Calculated properties

| formula | symmetry | case | functional | result |
|---|---|---|---|---|
| Ga2RhSc4Zn | R-3m | neutral gallium vacancy, 32-atom simulation cell | r2SCAN-L | density of states N(E) averaged over approximately E_F ± 0.4 eV 0.605 states/eV per atom |
| Ca2RuPt3Si4 | P-4m2 | - | r2SCAN meta-GGA | density of states N(E) averaged over approximately E_F ± 0.4 eV 0.354 states/eV per atom |
| AgGa4Ir3Sr2 | C222 | mercury-on-gallium substitution (site 3 of 3), 1 of 12 replaced | DFT (PBEsol) | density of states N(E) averaged over approximately E_F ± 0.4 eV 0.456 states/eV per atom |
| Al3Ru2 | I4/mmm | gold-on-ruthenium substitution, 1 of 18 replaced | r2SCAN+SOC | density of states N(E) averaged over approximately E_F ± 0.4 eV 0.238 states/eV per atom |
| C6HfNb7Si2 | P3m1 | tungsten-on-niobium substitution (site 5 of 7), 14.3% W doping | DFT-LDA | density of states N(E) averaged over approximately E_F ± 0.4 eV 0.379 states/eV per atom |
| CrN8Zr7 | R-3m | - | DFT (PBEsol) | density of states N(E) averaged over approximately E_F ± 0.4 eV 0.317 states/eV per atom; spin polarization near the Fermi level -8.50 %; max. atomic spin moment m_s 1.826 μB |
| Ca2Rh4InGa3 | P-4m2 | neutral In-on-Rh antisite (site 1 of 3), 30-atom cell | optB88-vdW | density of states N(E) averaged over approximately E_F ± 0.4 eV 0.462 states/eV per atom |
| In2Ni3PdZr2 | P-4m2 | neutral antisite zirconium on the indium sublattice, 32-atom simulation cell | DFT (PBEsol) | density of states N(E) averaged over approximately E_F ± 0.4 eV 0.679 states/eV per atom |
| Al3Cu4GaY2 | P-4m2 | neutral antisite gallium on the yttrium sublattice, 30-atom simulation cell | r2SCAN meta-GGA | density of states N(E) averaged over approximately E_F ± 0.4 eV 0.406 states/eV per atom |
| IrMgO6Zn2 | R3 | neutral antisite zinc on the iridium sublattice, 40-atom simulation cell | DFT (PBEsol) | density of states N(E) averaged over approximately E_F ± 0.4 eV 0.456 states/eV per atom |
| Hf3La2Y2 | Amm2 | - | MS0 | density of states N(E) averaged over approximately E_F ± 0.4 eV 1.344 states/eV per atom; ΔH_mix relative to Y4Hf3 (I4/mmm) and La4Hf3 (I4/mmm) 12.41 meV/atom |
| Ge3La2Rh4Zn | C222 | silicon-on-germanium substitution (4-fold site), 1 of 9 replaced | DFT (PBEsol) | density of states N(E) averaged over approximately E_F ± 0.4 eV 0.604 states/eV per atom |